Simulation summary

* Ir (Fm-3m), cleavage through a sheet of Al on Ir sites in the (111) plane, 3.91 Al per nm² or 1 per 4 primitive cells of the plane, neutral cell, cut between atomic planes 2.22 Å apart, with Al on the relaxed surface after cleaving: r2SCAN meta-GGA workfunction (of the face with Al) 5.29 eV
* the aqueous oxidation of the Ge-Si bond of GeH2(SiH3)-SiH3 (a cluster model of SiGe) by H2O2, no further explicit waters, etchant at 1 mol/L, one-step oxidation: LC-ωPBE-D3(BJ)/SMD//B3LYP-D4 (remark: this method missed its lab check; the change with temperature is unreliable; ωB97M-V's barriers for Ge and SiGe are far above those from measured etch rates) log₁₀(k_TST/s⁻¹) per bond (80 °C, [etchant] = 1 M) -13.7
* monoclinic hafnium(IV) oxide, Cu–N complex (Cu_i–N_O), charge +1, spin 1/2, on the O site with 3 Hf at a mean 2.08 Å, about C1 symmetry, nucleus: Hf with 6 O at 2.05 to 2.25 Å, 1 N at 2.10 Å and 1 Cu at 2.52 Å, 2.52 Å from the atom with the most spin: HSE06 hybrid DFT (remark: hardly checked against measurements for such a metal; the isotropic part lacks core polarization) isotropic hyperfine coupling constant of ¹⁷⁷Hf -6.86 MHz, axial part (A∥ − A_iso)/2 of the ¹⁷⁷Hf hyperfine tensor 0.27 MHz
* amorphous 1:4:1 indium-gallium-zinc oxide, Zn atom (bonded to 4 O; 2.70 Å from the defect) at interstitial H (charge -1; as a hydroxyl; nearest metals Ga at 2.5 Å, Zn at 2.7 Å, In at 2.7 Å, Ga at 3.0 Å and In at 3.0 Å): r2SCAN meta-GGA (remark: such values missed their lab check; a learned potential made the glass; it may ionize in a larger cell; metals trap two of the electrons, and in HSE06 such forms are almost never as stable as charge +1; includes a lasting rearrangement of the glass) C_Q (e²qQ/h) of ⁶⁷Zn 34.4 MHz, EFG asymmetry parameter η 0.29
* clean (111) facet of bixbyite-structured Y2O3, surface Y atom (bonded to 5 O, and to Cl of the adsorbate; 1.3 Å below the adsorbate-free surface's top heavy atom; one of 2 alike) beside intact adsorbed MoO2Cl2, surface concentration Γ = 0.52 nm⁻²: r²SCAN on r²SCAN+rVV10 geometries (remark: partly dissociated, with a bond stretched by over 18%; at best metastable, as a reacted form is lower) Y Bader charge (ground state) 2.14 e, final-state Bader charge of Y, including the core-hole charge 2.45 e, initial-state ΔBE(Y 3d5/2) range across like atoms (max − min) 0.11 eV
* amorphous 1:1:2 indium-gallium-zinc oxide, Zn atom (bonded to 4 O; 3.53 Å from the defect) at an O vacancy holding one H (charge -1; as H on metal; the missing O was bonded to 1 In and 3 Zn; nearest metals Zn at 1.7 Å, In at 1.8 Å, Zn at 2.2 Å, Zn at 2.5 Å and Zn at 3.5 Å): LAK on r²SCAN geometries (remark: such values missed their lab check; a learned potential made the glass; it may ionize in a larger cell; metals trap two of the electrons, and in HSE06 such forms are almost never as stable as charge +1) C_Q (e²qQ/h) of ⁶⁷Zn -15.2 MHz
* protolytic elimination of CH4 from Sn(CH3)(OH)3 + H2O to form Sn(OH)4 in the gas phase: r²SCAN-D4//ωB97X-D3(BJ) (remark: the same calculation in ωB97M-V missed its lab check on activation energies) Δ‡H at 298 K (singlet PES, referenced to separated reactants) 102.4 kJ mol⁻¹
* amorphous In-Ga oxide (In:Ga = 1:5), Ga atom (bonded to 4 O at 1.81 to 1.89 Å) (the lower in coupling of 2 such), defect-free, quenched sample 3: r²SCAN with semicore states (remark: such values missed their lab check; a learned potential made the glass; the sign means little, as η is near 1) C_Q(⁷¹Ga) -20.0 MHz
* amorphous In-Ga mixed oxide with a molar In-to-Ga ratio of 2:1, Ga atom (bonded to 4 O; to 5 O without the defect; 2.43 Å from the defect) at interstitial H (charge -1; as a hydroxyl; nearest metals Ga at 2.4 Å, In at 2.5 Å, In at 2.6 Å, In at 2.6 Å and In at 2.9 Å): HSE06 on r²SCAN geometries (remark: such values missed their lab check; a learned potential made the glass; it may ionize in a larger cell; metals trap two of the electrons, and in HSE06 such forms are almost never as stable as charge +1) C_Q(⁷¹Ga) -23.8 MHz
* unpassivated hexagonal La2O3(0001), etch step *OH + *OH → *O + H2O(g) (H2O forming from OH and a neighbouring OH; once the site has reacted with 2 HF), lateral cell size: 1.20 nm²: HSE06-D3(BJ)//r²SCAN+rVV10 (remark: other bonds change too) computed post-step slab gap (thin slab, incl. surface states, free of gaseous products) 5.22 eV, top of the slab's occupied states relative to vacuum at the end of the step, with any evolved gas removed -6.38 eV, lowest unoccupied orbital energy ε_LUMO of the slab relative to E_vac (post-step, any volatile product removed) -1.16 eV
* platinum dialuminide (Fm-3m, cubic), fluorite type, uniaxial deformation normal to (111), transverse strains held at zero: r2SCAN meta-GGA stored elastic energy at 1.2% elongation 1.6 meV per atom, stored elastic energy at 3% elongation 9.7 meV per atom, stored elastic energy at 6% elongation 36.5 meV per atom, stored elastic energy at 9% elongation 78.2 meV per atom, stored elastic energy at 12% elongation 131.9 meV per atom, stored elastic energy at 15% elongation 194.7 meV per atom
* carbon (Fd-3m, cubic), O–vacancy pair (V_C–O_C), spin magnetic moments of 0 and 1 μB in charge states +2 and +1, respectively: r2SCAN meta-GGA (remark: may be a broken-symmetry spin state; one charge would lose its carrier to a band; such values missed their lab check) E(q = +2, Req of q = +1) − E(q = +2, Req of q = +2) 0.11 eV, SHR in charge state +2, from the geometry of charge state +1 1.3, effective phonon energy at charge +2, +2/+1 configuration coordinate 85 meV, E(q = +1, Req of q = +2) − E(q = +1, Req of q = +1) 0.11 eV, SHR in charge state +1, from the geometry of charge state +2 1.3, effective phonon energy at charge +1, +2/+1 configuration coordinate 88 meV
* one Cs atom on free-standing monolayer 1T-HfS2 with one S vacancy in the upper face, at the transition state for passing through: r²SCAN+rVV10 (remark: the spin state depends on the k-mesh) site-projected moment of Cs (Hirshfeld scheme) 0.00 μ_B, total spin moment of the cell 1 μ_B
* amorphous Ga-Zn mixed oxide with a molar Ga-to-Zn ratio of 2:1, O atom (bonded to 2 Ga and 1 Zn; 2.79 Å from the defect) at an O vacancy (charge +2; the missing O was bonded to 2 Ga and 1 Zn; nearest metals Zn at 1.9 Å, Ga at 1.9 Å, Ga at 3.0 Å, Zn at 3.3 Å and Ga at 3.5 Å): HSE06 on r²SCAN geometries (remark: such values missed their lab check; a learned potential made the glass) ¹⁷O quadrupole coupling C_Q (eQV_zz/h) 5.29 MHz
* gas-phase reaction between W(CH3)6 and OH yielding W(CH2)(CH3)5 and H2O by abstraction: ωB97X-D3(BJ) S(TS) − S(separated reactants) at 298 K and 1 bar on the doublet spin surface -130.4 J/(mol K), zero-point energy correction to the activation enthalpy from separated reactants (doublet pathway) 0.3 kJ mol⁻¹
* InAlP2 (space group P-4m2) with 12.5% of the In atoms replaced by Ge (1.4×10²¹ cm⁻³), atomically ordered alloy, neutral dopants on a regular lattice, r2SCAN cell of the dopant-free crystal, SOC off: r2SCAN meta-GGA (remark: not checked against measurements) computed centre of gravity of the majority-spin impurity band in the band gap above the top of the valence band 1.64 eV, computed E_min − E_VBM for the majority-spin impurity band in the gap 1.23 eV, computed top of the majority-spin in-gap impurity band relative to the VBM 1.82 eV, majority-spin in-gap impurity band (IB) filling factor 88 %, projection of the spin-up (majority) in-gap impurity band onto the Ge atom 27 %, contribution from the neighbours of Ge to the impurity band in the band gap (majority spin) 42 %